Computed values

According to r2SCAN+rVV10, a surface O atom (bonded to 3 Hf, and to Si of the adsorbate; 1.2 Å below the adsorbate-free surface's top heavy atom) beside intact adsorbed SiF4 on hydroxylated monoclinic HfO2(-111), with 2.3 terminal OH and 2.3 bridging OH per nm² (coverage 0.76 per nm²) has a d_min(O–Hf) of 2.25 Å, an O-Hf bond length (max) of 2.31 Å and an O–Si(ads) bond length of 1.79 Å.